Calculated properties

ordered HfSe$_{0.5}$S$_{2.5}$ (#6) by derived from a calculation of effective masses (r2SCAN on HSE06+D3's structure, without spin-orbit coupling) -> lightest in-plane electron effective mass (r2SCAN) 0.07 m₀, in-plane electron effective mass anisotropy m*$_{max}$/m*$_{min}$ (r2SCAN) 661.3